{"formula": "low-density a-InGaZnO4 (ρ = 4.75 g/cm³)", "case": "In atom (bonded to 5 O; 3.13 Å from the defect) at interstitial H (charge -1; as a hydroxyl; nearest metals Ga at 2.3 Å, In at 2.6 Å, Zn at 3.0 Å, Ga at 3.1 Å and In at 3.1 Å)", "xc": "r2SCAN", "remark": "such values missed their lab check, which had only other elements; a learned potential made the glass; metals trap two of the electrons, and in HSE06 such forms are almost never as stable as charge +1", "¹¹⁵In C_Q [MHz]": 206, "asymmetry parameter of the nuclear quadrupole interaction": 0.75}